Simulation summary

We ran optB88-vdW//r2SCAN+rVV10 on the reaction Si-H* + MoCl5 → Si-Cl* + MoHCl4 on Si(100)-(2×1):H with one H per dimer atom (A = 1.18 nm² per cell) (remark: r2SCAN+rVV10 missed its lab check on barriers) and found that its surface reaction barrier starting from the adsorbed state is 0.70 eV and its saddle-point energy relative to the isolated reactants is -0.18 eV.
When the reaction O-[C3H9Si]* + Ir(acac)3 → O-Ir(acac)2* + [C3H9Si]acac (Ir(acac)3 = tris(acetylacetonato)iridium) at a full inhibitor layer of (dimethylamino)trimethylsilane (bound by SiMe3(NMe2) + H* → SiC3H9* + C2H7N; 0.7 per nm²) on methylated a-SiO$_2$ representing SiOCH, with surface densities of 2.8 nm⁻² for Si-CH$_3$ and 1.4 nm⁻² for OH (A = 1.45 nm² per cell) is calculated with HSE06-D3(BJ)//r2SCAN+rVV10 (remark: not checked against measurements; crowded by its periodic images; from a constrained structure, not a true saddle; one patch of a glass that a learned potential made; the slab may have a lower form), the surface reaction barrier starting from the adsorbed state is 4.46 eV.
We ran rev-vdW-DF2//r2SCAN+rVV10 on the reaction C5H5* + H* → CpH (ligand's removal by adsorbed hydrogen; following CpH → C5H5* + H*) on bare Ru(0001) (1.01 nm² cell) (remark: not checked against measurements) and found that its energy barrier is 0.83 eV, its E$_a$,rev (from adsorbed products) is 0.23 eV and its effective energy barrier including the desorption step (largest climb from any state to any later state) is 2.90 eV.
We ran optB88-vdW//r2SCAN+rVV10 on the reaction HfCp(NMe2)3 → C11H22HfN3* + H* (by C-H scission; HfCp(NMe2)3 = (cyclopentadienyl)tris(dimethylamido)hafnium) at a full inhibitor layer of aniline (bound by aniline → C6H6N* + ½ H2; 2.0 per nm²) on bare tungsten(110) (A = 1.48 nm² per cell) (remark: not checked against measurements; its electronic state is in doubt) and found that its surface reaction barrier starting from the adsorbed state is 0.79 eV.
When the reaction GeH4(g) → GeH3* + H* (dissociative adsorption) at two neighbouring atoms of a step's edge (bare Si and bare Si) on otherwise H-covered 4H-SiC(000-1) with bilayer steps (2.62 nm² cell) is calculated with r2SCAN+rVV10 (remark: this method missed its lab check on barriers; a barrierless path may exist; a spin crossing wasn't calculated; a structure isn't fully relaxed; its electronic state is in doubt), the barrier height referenced to the adsorbed state is 0.04 eV, the energy of the transition state above the separated reactants is -0.19 eV and the energetic span δE, max(E$_j$ − E$_i$) with state j after state i is 0.04 eV.
We ran HSE06-D3(BJ)//r2SCAN+rVV10 on the reaction SiH4(g) → SiH3* + H* (dissociative adsorption) at two neighbouring rebonded atoms at a step's foot (bare Ge and bare Ge) on otherwise H-covered Si(001)-2×1 with rebonded SB steps (4.73 nm² cell) (remark: r2SCAN+rVV10 missed its lab check on barriers) and found that its barrier height referenced to the adsorbed state is 0.15 eV, its energy of the transition state above the separated reactants is -0.26 eV and its reverse activation barrier E$_a$(rev) is 1.85 eV.
We ran ωB97M-V//r2SCAN+rVV10 on the reaction O-H* + HfCp2Me2 → O-Hf(C5H5)2Me* + CH4 (HfCp2Me2 = bis(cyclopentadienyl)dimethylhafnium) on amorphous TiO$_2$ with 4.1 OH per 100 Å² of surface (A = 1.46 nm² per cell) (remark: r2SCAN+rVV10 missed its lab check on barriers; one patch of a glass that a learned potential made) and found that its surface reaction barrier starting from the adsorbed state is 0.48 eV and its saddle-point energy relative to the isolated reactants is -0.72 eV.
We ran optB88-vdW//r2SCAN+rVV10 on the reaction Si(nBu)(OH)3 → C4H11O3Si* + H* (by O-H scission; Si(nBu)(OH)3 = butyltrihydroxysilane) on amorphous HfO2 with 6.7 OH per nm² (1.19 nm² cell) (remark: r2SCAN+rVV10 missed its lab check on barriers; one patch of a glass that a learned potential made; other bonds change too) and found that its surface reaction barrier starting from the adsorbed state is 0.30 eV and its saddle-point energy relative to the isolated reactants is -1.62 eV.